{"compound": "gaseous Zr(NEtMe)2", "system": "name: bis(ethylmethylamido)zirconium", "method": "ωB97M-V//ωB97X-D3(BJ)", "remark": "a ground state's spin is unsure; spin-contaminated", "ground-state spin multiplicity": 1}
{"compound": "amorphous InGaZnO4 of low density (4.75 g/cm³)", "system": "Ga atom (bonded to 4 O; 3.00 Å from the defect) at interstitial H (charge -1; as a hydroxyl; nearest metals Zn at 2.4 Å, In at 2.7 Å, Ga at 3.0 Å, Zn at 3.4 Å and Zn at 4.0 Å)", "method": "DFT (r2SCAN)", "remark": "such values missed their lab check; a learned potential made the glass; metals trap two of the electrons, and in HSE06 such forms are almost never as stable as charge +1; includes a lasting rearrangement of the glass", "quadrupole coupling C_Q of ⁷¹Ga [MHz]": -22.7, "field-gradient asymmetry η": 0.65}